Computed values

crystal & space group & system & functional & remark & result \\
\hline
Cu$_{2}$ZrSSeTe & C2/m, #12 & - & DFT (r2SCAN) & - & hole effective mass (harmonic mean over directions) 0.297 m₀ \\
CaCdI4 & C2/m & sheet, 1 layer & DFT (LDA) & doubtful & hole effective mass (harmonic mean over directions) 0.881 m₀ \\
PbAt$_{2}$ & R$\bar{3}$m, #166 & - & rev-vdW-DF2 & - & hole effective mass (harmonic mean over directions) 0.489 m₀ \\
ZrSHBr & R3m, #160 & - & DFT (LDA) & - & hole effective mass (harmonic mean over directions) 1.005 m₀ \\
WMoS3Se & P2/m & - & TM & - & hole effective mass (harmonic mean over directions) 0.861 m₀ \\
GeS$_{2}$ & P4$_{2}$/nmc, #137 & - & DFT (LDA) & - & hole effective mass (harmonic mean over directions) 0.972 m₀ \\
Cs2KRbIn4O4 & P1 & - & DFT (r2SCAN) & - & hole effective mass (harmonic mean over directions) 1.126 m₀; excess enthalpy over a mechanical mixture of Cm CsRbIn$_{2}$O$_{2}$ and Cm CsKIn$_{2}$O$_{2}$ 0.545 meV per atom \\
Al$_{5}$InGa$_{2}$P$_{2}$As$_{6}$ & Cm, #8 & - & DFT-PBEsol & - & hole effective mass (harmonic mean over directions) 0.214 m₀; excess enthalpy over a mechanical mixture of P3m1 In$_{3}$GaPAs$_{3}$ and P3m1 Al$_{3}$GaPAs$_{3}$ 1.597 meV per atom \\
BeCd$_{4}$Se$_{2}$S$_{3}$ & C2, #5 & - & DFT (r2SCAN) & - & hole effective mass (harmonic mean over directions) 0.354 m₀; isotropic shear modulus μ (Hill approximation) 21.80 GPa; Young's modulus (Voigt–Reuss–Hill average) 58.58 GPa; excess enthalpy over a mechanical mixture of I$\bar{4}$ BeCd$_{4}$Se$_{5}$ and I$\bar{4}$ BeCd$_{4}$S$_{5}$ 4.234 meV per atom; ν$_{H}$ 0.343; longitudinal sound velocity v$_{l}$ (polycrystalline) 4.307 km s⁻¹ \\
Mg$_{2}$Cd$_{2}$SeTe$_{3}$ & Amm2, #38 & - & DFT (r2SCAN) & - & hole effective mass (harmonic mean over directions) 0.357 m₀; isotropic shear modulus μ (Hill approximation) 14.48 GPa; Young's modulus (Voigt–Reuss–Hill average) 38.89 GPa; excess enthalpy over a mechanical mixture of Amm2 Cd$_{4}$SeTe$_{3}$ and Amm2 Mg$_{4}$SeTe$_{3}$ 2.250 meV per atom; ν$_{H}$ 0.343; longitudinal sound velocity v$_{l}$ (polycrystalline) 3.598 km s⁻¹ \\
In$_{2}$PbF$_{4}$ & I4/mmm, #139 & - & rVV10 & - & hole effective mass (harmonic mean over directions) 1.961 m₀; isotropic shear modulus μ (Hill approximation) 14.72 GPa; Young's modulus (Voigt–Reuss–Hill average) 37.66 GPa; second-order elastic constant C$_{11}$ 50.64 GPa; second-order elastic constant C$_{12}$ 31.42 GPa \\
In$_{4}$Al$_{4}$PNAs$_{6}$ & I$\bar{4}$2m, #121 & - & TM & - & hole effective mass (harmonic mean over directions) 0.159 m₀ \\
Cd$_{4}$HgS$_{4}$Se & Imm2, #44 & - & optB88-vdW & - & hole effective mass (harmonic mean over directions) 0.186 m₀ \\
MgGeO$_{3}$ ilmenite & - & - & DFT (r2SCAN) & - & hole effective mass (harmonic mean over directions) 1.935 m₀ \\
Bi3Sb3S4Te5 & P1 & sheet, 2 layers & DFT (LDA) & doubtful: the gap is so narrow that the bands may be inverted & hole effective mass (harmonic mean over directions) 1.033 m₀ \\
Ag3InTiSe4 & P-43m & - & DFT-PBEsol & - & hole effective mass (harmonic mean over directions) 0.565 m₀; isotropic shear modulus μ (Hill approximation) 5.08 GPa; Young's modulus (Voigt–Reuss–Hill average) 14.60 GPa; second-order elastic constant C$_{11}$ 57.76 GPa; second-order elastic constant C$_{12}$ 30.16 GPa; second-order elastic constant C$_{44}$ 2.20 GPa \\
bismuthinite (Bi$_{2}$S$_{3}$) & - & - & r2SCAN+D3(BJ) & - & hole effective mass (harmonic mean over directions) 1.749 m₀ \\
HfZrSe$_{4}$I$_{4}$ & P1, #1 & - & BEEF-vdW & - & hole effective mass (harmonic mean over directions) 1.394 m₀; excess enthalpy over a mechanical mixture of P$\bar{1}$ ZrSe$_{2}$I$_{2}$ and P$\bar{1}$ HfSe$_{2}$I$_{2}$ 0.082 meV per atom \\
CsClF2 & C2/m & - & TPSS & doubtful & hole effective mass (harmonic mean over directions) 6.160 m₀ \\
NaSrBO$_{3}$ & C2/m, #12 & - & DFT-PBEsol & doubtful & hole effective mass (harmonic mean over directions) 2.633 m₀ \\
Hg$_{3}$Mg$_{6}$Se$_{4}$S$_{2}$Te$_{3}$ & Cm, #8 & - & AK13 & - & hole effective mass (harmonic mean over directions) 0.402 m₀ \\
Pb2Sn2TeSe3 & Cm & - & SOGGA11 & - & hole effective mass (harmonic mean over directions) 0.232 m₀ \\
MgGeSbAs & I212121 & - & mBEEF & - & hole effective mass (harmonic mean over directions) 0.163 m₀ \\
Rb4KF5 & I4/mmm & - & GAM & doubtful & hole effective mass (harmonic mean over directions) 3.389 m₀ \\
SnSiO$_{4}$ & I4$_{1}$md, #109 & - & mBJ & - & hole effective mass (harmonic mean over directions) 1.652 m₀ \\
SrCa$_{3}$Cd$_{4}$P$_{6}$ & Cm, #8 & - & DFT (r2SCAN) & - & hole effective mass (harmonic mean over directions) 0.374 m₀; excess enthalpy over a mechanical mixture of C2/m Sr$_{2}$Cd$_{2}$P$_{3}$ and C2/m Ca$_{2}$Cd$_{2}$P$_{3}$ 0.074 meV per atom \\
SrPb2I6 & C2/m & - & r2SCAN+rVV10 & - & hole effective mass (harmonic mean over directions) 1.423 m₀ \\
GaAlB$_{2}$P$_{4}$ & Cm, #8 & - & DFT (r2SCAN) & - & hole effective mass (harmonic mean over directions) 0.290 m₀ \\
InSbSSe$_{2}$ & P3m1, #156 & - & DFT (LDA) & - & hole effective mass (harmonic mean over directions) 0.453 m₀ \\
Sn$_{2}$Ge$_{2}$S$_{3}$Se$_{5}$ & Pm, #6 & - & MVS & doubtful & hole effective mass (harmonic mean over directions) 0.522 m₀ \\
ScSe$_{2}$ & P$\bar{1}$, #2 & - & SCAN+rVV10 & - & hole effective mass (harmonic mean over directions) 0.442 m₀ \\
LaYbSe$_{2}$S & Cmc2$_{1}$, #36 & - & DFT-PBEsol & - & hole effective mass (harmonic mean over directions) 0.502 m₀; isotropic shear modulus μ (Hill approximation) 27.07 GPa; Young's modulus (Voigt–Reuss–Hill average) 71.93 GPa; highest zone-center phonon frequency of the computed cell 265.3 cm⁻¹; excess enthalpy over a mechanical mixture of Cmcm LaYbS$_{3}$ and Cmcm LaYbSe$_{3}$ 23.83 meV per atom; ν$_{H}$ 0.329 \\